Computed values

amorphous form of InGaZnO4, Zn atom (bonded to 4 O; 3.71 Å from the defect) at interstitial H (charge -1; as H on metal; nearest metals In at 1.9 Å, In at 2.0 Å, Zn at 3.3 Å, Zn at 3.3 Å and Ga at 3.3 Å) / LAK on r2SCAN geometries (remark: such values missed their lab check; a learned potential made the glass; usually not the lowest form at this charge) / ⁶⁷Zn NQCC (C_Q): -20.8 MHz
amorphous InGaZnO_x (In/Ga/Zn molar ratio 1/1/4), Zn atom (neighbours O at 1.89, 1.91 and 1.92 Å; nearest metal Zn at 2.85 Å; 2.32 Å from the defect) at an O vacancy (charge +2; the missing O was bonded to 1 In, 1 Ga and 1 Zn; nearest metals In at 2.2 Å, Zn at 2.3 Å, Ga at 2.8 Å, Zn at 3.1 Å and Zn at 3.4 Å) / r2SCAN (remark: such values missed their lab check; a learned potential made the glass) / ⁶⁷Zn NQCC (C_Q): 51.6 MHz / EFG asymmetry parameter η: 0.12